Computed values

1. β-Si3N4(0001) (NH2: 6.0 nm⁻², NH: 6.0 nm⁻²), etch step (*N)2(*NH)Si(OCH3) + HF(g) → (*N)2(*NH)SiF + CH3OH(g) (HF replacing OCH3), simulation cell of 1.50 nm²: rev-vdW-DF2//r2SCAN+rVV10 (remark: not checked against measurements) E_ads of the reactant (negative if bound) -0.67 eV, ΔE_rxn with reactants and products at infinite separation -0.45 eV, adsorbed product complex energy with respect to the isolated reactants -0.85 eV, energy required to desorb the volatile reaction product 0.40 eV
2. freestanding (101)-oriented rutile SnO2 (P42/mnm) film 6 cation layers thick, zero adsorbate coverage: r2SCAN+rVV10 (remark: not checked against measurements) mean bond length in cation plane 1 from each surface, averaged over both sides 2.041 angstrom, mean bond length in cation plane 2 from each surface, averaged over both sides 2.061 angstrom, mean bond length in cation plane 3 from each surface, averaged over both sides 2.062 angstrom
3. H-precovered AlN(0001), reaction site excepted, reaction Ga(CH3)3(g) + NH2* → NH(Ga(CH3)2)* + CH4(g) (exchange with a surface group; the two bonds swap partners) at a surface Al atom, 0.75 ML H coverage, H on an adjacent Al, 1.00 nm² surface cell: HSE06-D3(BJ)//r2SCAN+rVV10 (remark: not checked against measurements; the surface rearranged as it relaxed) reactant adsorption energy (negative if bound) -0.66 eV, energy of the separated products relative to the separated reactants -1.41 eV, product-complex energy relative to the separated reactants (products adsorbed, not yet desorbed) -2.01 eV, energy cost of desorbing the gaseous product from the surface 0.59 eV
4. diamond cubic Si, substitutional iron atom (Fe_Si), charge +1, spin 3/2, about Cs symmetry, nucleus: Fe with 4 Si at 2.36 to 2.43 Å, part of the defect and with the most spin: PBEsol on HSE06 geometries (remark: transition-metal guests' couplings missed their lab check; not fully relaxed; another electronic state than HSE06's; may be spin-contaminated; not a gapped ground state in this method; sensitive to the k-mesh; the orbital term is left out, and may be large) isotropic ⁵⁷Fe hyperfine coupling constant A_iso -3.58 MHz, axial component T of the ⁵⁷Fe hyperfine tensor (A∥ = a_iso + 2T) 1.73 MHz
5. CH3F on H-covered Ru(0001) (θ_H = 1 ML, fcc hollows), molecularly adsorbed at 0.99 per nm²: r2SCAN+rVV10 E_def,surf 0.00 eV, adsorbate deformation energy 0.00 eV, interaction energy of the deformed adsorbate and surface -0.22 eV, nonlocal correlation contribution to the adsorption energy (dispersion) -0.15 eV, change in zero-point energy upon adsorption 0.02 eV, largest harmonic wavenumber of the adsorbed species 3113 1/cm
6. HfSiO4 [I41/amd, no. 141], manganese substitutional on hafnium (Mn_Hf), global-minimum configuration found for each charge state: DFT-r2SCAN (remark: the supercell may bias an open shell's anisotropy; not checked against measurements) lowest principal value of the elastic dipole tensor for q = -2, EF = E_VBM (positive = expansive) 7.0 eV, middle principal elastic dipole moment at charge -2, Fermi level at VBM (sign convention: positive expands the crystal) 7.0 eV, largest principal elastic dipole component, q = -2, Fermi level referenced to and set at the VBM (positive sign for lattice dilation) 11.9 eV
7. (101)-oriented α-cristobalite SiO2 with a single-silanol surface concentration of 4.9 × 10¹⁴ cm⁻², Cl atom (in Cl2HHfS; bonded to Hf; one of 2 alike) of the adsorbed product of the step O-HfCl3* + H2S → O-HfCl2(SH)* + HCl (earlier: HfCl4 binds at O-H and loses Cl as HCl), θ = 0.61 nm⁻²: r2SCAN ΔSCF on r2SCAN+rVV10 geometries (remark: its lab check passed, but had no case like this; the product may have lower forms) Cl 2p3/2 XPS binding energy referred to the vacuum level of the surface before adsorption and calibrated to a single measured peak 204.62 eV
8. isolated slab with 8 metal-atom layers built from bulk P21/c ZrO2 in the (110) orientation, adsorbate density 4 H2O/39 Å² on each face: LDA on r2SCAN+rVV10 geometries (remark: the same calculation in r2SCAN+rVV10 missed its lab check) γ_surf (mean of both faces, relative to the crystal and free H2O at 0 K) -1.1 J/m^2, E_ads per H2O on the clean slab (negative if exothermic) -1.603 eV